1. sodium copper trifluoride (P2_1/c): HSE06 computed E_g (direct) 4.12 eV